Calculated properties

At the r2SCAN+U level, Fe1 In2 Li3 O6 (#12) shows a density ρ of 5.38 g/cm³ and a decomposition energy ΔE_d (compound minus competing phases) of 38 meV/atom. According to r²SCAN, RuRhGaGe2 (P-4c2) has a density ρ of 9.11 g/cm³, a decomposition energy ΔE_d (compound minus competing phases) of 30 meV/atom and a cohesive energy per atom of 4.89 eV per atom. At the r²SCAN level, F1 H1 Mn1 (#31) shows a density ρ of 3.73 g/cm³, a decomposition energy ΔE_d (compound minus competing phases) of 67 meV/atom and a cohesive energy per atom of 3.55 eV per atom. At the r²SCAN level, LiGeN2 (Pna21) shows a density ρ of 3.84 g/cm³, a decomposition energy ΔE_d (compound minus competing phases) of 382 meV/atom, a cohesive energy per atom of 3.84 eV per atom and a D(E_F) of 0.02 per eV per atom. According to r2SCAN+U+rVV10, namansilite (NaMnSi2O6) has a density ρ of 3.63 g/cm³ and a decomposition energy ΔE_d (compound minus competing phases) of -35 meV/atom. Experimentally, it has a density of 3.61 g/cm³ (namansilite (pyroxene)). According to r2SCAN+rVV10, Cl1 O4 P1 Th1 (#14) has a density ρ of 5.59 g/cm³ and a cohesive energy per atom of 6.37 eV per atom. At the GGA-PBEsol level, Ga2 La1 (#191) shows a density ρ of 6.67 g/cm³ and a D(E_F) of 0.53 per eV per atom. At the r²SCAN level, NaSn2P2 (R-3m) shows a density ρ of 4.45 g/cm³, a decomposition energy ΔE_d (compound minus competing phases) of -15 meV/atom, a cohesive energy per atom of 3.16 eV per atom and a D(E_F) of 0.27 per eV per atom. According to PBE+U, F5 Fe2 Na1 O1 (#44) has a density ρ of 3.43 g/cm³. According to rev-vdW-DF2, Br6 Rb2 Se1 (#225) has a density ρ of 4.19 g/cm³ and a decomposition energy ΔE_d (compound minus competing phases) of -84 meV/atom. According to GGA-PBE, full-Heusler LuPd2Sn has a density ρ of 11.05 g/cm³, a decomposition energy ΔE_d (compound minus competing phases) of -40 meV/atom, a cohesive energy per atom of 4.55 eV per atom and a D(E_F) of 0.43 per eV per atom. According to r2SCAN+U, BaFe4O7 (P63/m) has a density ρ of 4.91 g/cm³ and a decomposition energy ΔE_d (compound minus competing phases) of -23 meV/atom. At the r²SCAN level, Li1 Sn1 Te2 (#166) shows a density ρ of 5.71 g/cm³, a decomposition energy ΔE_d (compound minus competing phases) of 25 meV/atom, a cohesive energy per atom of 2.90 eV per atom and a D(E_F) of 0.30 per eV per atom. At the r²SCAN level, Ni3 Ta1 (#139) (no spin) shows a density ρ of 12.33 g/cm³, a cohesive energy per atom of 5.80 eV per atom and a D(E_F) of 0.29 per eV per atom. At the r2SCAN+rVV10 level, NaCuPdBr6 (R3) shows a density ρ of 4.89 g/cm³, a decomposition energy ΔE_d (compound minus competing phases) of 52 meV/atom and a cohesive energy per atom of 2.70 eV per atom. At the r²SCAN level, B1 Ce1 Co4 (#191) (no spin) shows a density ρ of 8.96 g/cm³, a cohesive energy per atom of 4.94 eV per atom and a D(E_F) of 1.19 per eV per atom. According to r2SCAN+U, MoF3 (P63/mcm) has a density ρ of 4.06 g/cm³ and a decomposition energy ΔE_d (compound minus competing phases) of 201 meV/atom. In experiments on MoF3 (VF3 type, rhombohedral, R-3c), the density is 4.64 g/cm³ (powder, directly observed density, not X-ray). At the GGA-PBE level, Ni5 Pd1 Ti2 (#63) shows a density ρ of 8.31 g/cm³, a decomposition energy ΔE_d (compound minus competing phases) of 31 meV/atom, a cohesive energy per atom of 5.24 eV per atom and a D(E_F) of 0.21 per eV per atom. At the r²SCAN level, Cs2NaAlF6 (Fm-3m) shows a density ρ of 4.49 g/cm³, a decomposition energy ΔE_d (compound minus competing phases) of 16 meV/atom and a cohesive energy per atom of 4.56 eV per atom. According to r²SCAN, C4 Ca1 Mn3 (#215) has a density ρ of 4.15 g/cm³, a cohesive energy per atom of 4.77 eV per atom and a D(E_F) of 0.139 per eV per atom. At the r2SCAN+rVV10 level, tetragonal CsPbBr3 shows a density ρ of 4.87 g/cm³, a decomposition energy ΔE_d (compound minus competing phases) of 19 meV/atom and a cohesive energy per atom of 3.14 eV per atom. Measurements on CsPbBr3 (orthorhombic, Pnma) find a density of 4.87 g/cm³ (300 K). According to r²SCAN, Cm2NiRu3 (R-3m) has a density ρ of 13.67 g/cm³, a decomposition energy ΔE_d (compound minus competing phases) of -4 meV/atom, a cohesive energy per atom of 5.44 eV per atom and a D(E_F) of 0.89 per eV per atom. According to r²SCAN, Ac1 Co1 H6 (#166) has a density ρ of 6.54 g/cm³, a decomposition energy ΔE_d (compound minus competing phases) of -153 meV/atom and a cohesive energy per atom of 3.27 eV per atom. According to r²SCAN, LaRuGeH (P4/nmm) has a density ρ of 7.51 g/cm³, a decomposition energy ΔE_d (compound minus competing phases) of -20 meV/atom, a cohesive energy per atom of 4.87 eV per atom and a D(E_F) of 0.28 per eV per atom. At the r²SCAN level, T′-La2CuO4 (#139) shows a density ρ of 6.69 g/cm³ and a cohesive energy per atom of 6.18 eV per atom. When La2CuO4 (Cmce) is measured, the density is 7.03 g/cm³ (single crystal, annealed in N2). At the r2SCAN+rVV10 level, I6 K2 Te1 (#14) shows a density ρ of 4.34 g/cm³, a decomposition energy ΔE_d (compound minus competing phases) of -34 meV/atom and a cohesive energy per atom of 2.31 eV per atom. At the GGA-PBE level, NbRhSb (F-43m) shows a density ρ of 8.77 g/cm³, a decomposition energy ΔE_d (compound minus competing phases) of 80 meV/atom, a cohesive energy per atom of 5.47 eV per atom and a D(E_F) of 0.94 per eV per atom. At the GGA-PBE level, Ge1 Sb4 Te4 (#164) shows a density ρ of 6.21 g/cm³, a decomposition energy ΔE_d (compound minus competing phases) of 10 meV/atom, a cohesive energy per atom of 2.77 eV per atom and a D(E_F) of 0.028 per eV per atom. Experiment gives Ge1 Sb4 Te4 (trigonal) a density of 6.507 g/cm³ (calculated from X-ray cell). At the r2SCAN+U level, F6 Mn1 Np1 (#87) shows a density ρ of 4.39 g/cm³. According to r²SCAN, Ca1 Eu1 P4 Th2 (#166) has a density ρ of 6.25 g/cm³, a decomposition energy ΔE_d (compound minus competing phases) of 1 meV/atom, a cohesive energy per atom of 5.37 eV per atom and a D(E_F) of 0.40 per eV per atom. At the r²SCAN level, Au2 Gd2 Sn1 (#127) shows a density ρ of 11.44 g/cm³, a decomposition energy ΔE_d (compound minus competing phases) of 36 meV/atom, a cohesive energy per atom of 4.49 eV per atom and a D(E_F) of 0.44 per eV per atom. According to r2SCAN+rVV10, K2Ba4S5 (P-3m1) has a density ρ of 3.68 g/cm³, a decomposition energy ΔE_d (compound minus competing phases) of 34 meV/atom and a cohesive energy per atom of 4.47 eV per atom.